First-principles data

- amorphous phase of InGaZnO₄ (3 K/ps quench), O atom (bonded to 1 Ga and 2 Zn; to 1 In, 1 Ga and 2 Zn without the defect; 3.56 Å from the defect) at an O vacancy holding one H (charge -1; as H on metal; the missing O was bonded to 2 In, 1 Ga and 1 Zn; nearest metals Zn at 1.7 Å, Ga at 1.7 Å, In at 2.0 Å, In at 2.3 Å and Zn at 3.2 Å): r2SCAN meta-GGA (remark: not checked against measurements; a learned potential made the glass; it may ionize in a larger cell; metals trap two of the electrons, and in HSE06 such forms are almost never as stable as charge +1; without the cell's charged background, about 0.2 eV higher per unit of positive charge; with the core hole its sign may differ) ΔEB(O 1s, initial state) with respect to the pristine-film O average -0.17 eV, initial-state O 1s core-level shift (CLS) from the same atom's binding energy in the pristine structure -0.16 eV
- amorphous SiO2 of ordinary density, built by bond switching, reaction Si-O + NH3 → Si-NH2 + H-O of one molecule with one Si-O bond, at one 1.64 Å bond picked for a low product, with the attacked Si bonded to 4 O, and the leaving O to 2 Si at an angle of 143° to the bond: r2SCAN on r2SCAN+rVV10 geometries (remark: the same calculation in r2SCAN+rVV10 missed its lab check on reaction energies; the glass is a bond-switching model) E(product) − E(empty glass) − E(free molecule) -0.22 eV
- free-standing HfO₂ slab (parent phase: non-polar orthorhombic Pbcn, orientation: (101), cation layers: 8), indexing cell 4.9 Å × 5.7 Å × 5.2 Å, H₂O uptake of 3 per 41 Å² per side: PBEsol on r2SCAN+rVV10 geometries (remark: not checked against measurements) excess energy over the bulk monoclinic (P21/c) polymorph and free H₂O molecules at 0 K 79.7 meV per cation, energy of the uncleaved crystal above the bulk monoclinic phase (space group P21/c) 133.1 meV per cation
- vacant lattice site on the (101̄2) surface of Ru in the hcp structure, in a larger cell of 128 sites, ideal cut, lowest-energy termination: DFT (PBEsol) (remark: the same calculation in r2SCAN missed its lab check on pure metals' adatoms) activation energy for migration along [010] 1.24 eV, diffusion barrier Em perpendicular to [010] 2.65 eV